Computed values

Within HSE06 hybrid DFT, Cd incorporated on the Ga sublattice in monoclinic Ga₂O₃ (charge +1, spin 1, on the Ga site with 6 O at a mean 2.00 Å, about Cs symmetry, nucleus: Cd with 6 O at 2.06 to 2.20 Å, part of the defect, 2.17 Å from the atom with the most spin) (remark: the isotropic part lacks core polarization) is found to have a principal component of the ¹¹¹Cd A tensor smallest in absolute value of 499 MHz, a second-largest-magnitude principal value of the ¹¹¹Cd hyperfine tensor of 507 MHz and a largest-magnitude eigenvalue of the ¹¹¹Cd hyperfine tensor A of 531 MHz. Within HSE06 hybrid DFT, Cd on Ga's site next to Cd on Ga's site in wurtzite GaN [P63mc] (charge -1, spin 1/2, about Cs symmetry, nucleus: Cd with 4 N at 2.15 to 2.19 Å, part of the defect, 2.19 Å from the atom with the most spin, the higher in isotropic coupling's size of 2 such) (remark: the isotropic part lacks core polarization) is found to have a principal component of the ¹¹¹Cd A tensor smallest in absolute value of 199 MHz, a second-largest-magnitude principal value of the ¹¹¹Cd hyperfine tensor of 276 MHz and a largest-magnitude eigenvalue of the ¹¹¹Cd hyperfine tensor A of 300 MHz.